formula & space group & case & theory & remark & result & experimental value \\
\hline
PtS4V & P2/m, monoclinic & - & rev-vdW-DF2 & - & density of states within about 0.2 eV of the Fermi level 0.416 states/eV per atom; spin polarisation near the Fermi level 80.08 %; largest spin moment on one atom 1.100 μB & - \\
CrHfN & Cmmm, orthorhombic & strained +1.12% in shear between [100] and [001] & PBEsol & - & density of states within about 0.2 eV of the Fermi level 0.787 states/eV per atom; spin polarisation near the Fermi level 11.89 %; largest spin moment on one atom 0.815 μB & - \\
FeCoB2 & Pmn21 & +1% biaxial strain in the (001) plane & PBE & - & density of states within about 0.2 eV of the Fermi level 0.609 states/eV per atom; spin polarisation near the Fermi level -67.18 %; largest spin moment on one atom 1.188 μB & - \\
GeSb2Te4 & R-3m & -2.25% uniaxial strain along [1-100] & PBEsol & - & density of states within about 0.2 eV of the Fermi level 0.347 states/eV per atom; energy relative to the unstrained cell 1.943 meV/atom; uniaxial stress, positive in tension -0.862 GPa & - \\
AsCuZn & F-43m, cubic & (001)-plane biaxial strain: +2%, cell clamped out of plane & PBE+D3(BJ) & - & density of states within about 0.2 eV of the Fermi level 0.121 states/eV per atom & - \\
HfSi4Ti3 & Pm, monoclinic & (001)-plane biaxial strain: +1.5%, cell clamped out of plane & PBE & - & density of states within about 0.2 eV of the Fermi level 0.314 states/eV per atom; energy relative to the unstrained cell 7.099 meV/atom; mean in-plane stress, positive in tension 5.000 GPa & - \\
Cl6CsCu2Li & I-4m2, tetragonal & under 1.5 GPa & LDA & - & density of states within about 0.2 eV of the Fermi level 0.255 states/eV per atom & - \\
AsGaInN & R3m, rhombohedral & -2% strain applied along the [0001] axis & PW91 & - & density of states within about 0.2 eV of the Fermi level 0.091 states/eV per atom & - \\
Ta4WC5 & R-3m & +0.75% biaxial strain in the (0001) plane & r²SCAN & - & density of states within about 0.2 eV of the Fermi level 0.336 states/eV per atom; energy relative to the unstrained cell 2.223 meV/atom; mean in-plane stress, positive in tension 4.539 GPa & - \\
NbS4W & Cm, monoclinic & biaxial ε∥ = +1%, (100) plane & PBE+D3(BJ) & - & density of states within about 0.2 eV of the Fermi level 0.439 states/eV per atom; energy relative to the unstrained cell 2.631 meV/atom; mean in-plane stress, positive in tension 2.602 GPa & - \\
TiSi & Cmmm & +2% uniaxial strain along [100], other dimensions held & PBEsol & - & density of states within about 0.2 eV of the Fermi level 0.545 states/eV per atom; energy relative to the unstrained cell 3.382 meV/atom; uniaxial stress, positive in tension 4.030 GPa & - \\
PtS2Se2Ti & C2/m, monoclinic & - & optB88-vdW & doubtful & density of states within about 0.2 eV of the Fermi level 0.191 states/eV per atom & - \\
CoO & P42/mmc, tetragonal & - & PBE & - & density of states within about 0.2 eV of the Fermi level 1.186 states/eV per atom; mean Fermi velocity 1.510 10⁵ m/s; spin polarisation near the Fermi level -64.75 %; largest spin moment on one atom 0.362 μB & CoO (NaCl type): ordered moment = 3.8 μB (for Co, low temperature, type 2 structure, moment 11.5 deg from [001], neutron diffraction) \\
CuNi2Sn & Amm2, orthorhombic & - & PBEsol & - & density of states within about 0.2 eV of the Fermi level 0.627 states/eV per atom & - \\
GePb2Si & C2/m, monoclinic & - & WC & - & density of states within about 0.2 eV of the Fermi level 0.373 states/eV per atom & - \\
γ-TiAl & P4/mmm & - & r²SCAN & - & density of states within about 0.2 eV of the Fermi level 0.806 states/eV per atom; mean Fermi velocity 4.045 10⁵ m/s; shear modulus (Hill average) 77.54 GPa; Young's modulus (Hill average) 191.8 GPa; elastic constant C11 212.4 GPa; elastic constant C12 64.63 GPa & TiAl (L1_0, P4/mmm): Young's modulus = 173 GPa (298 K); TiAl (γ, P4/mmm): shear modulus = 70.1 GPa \\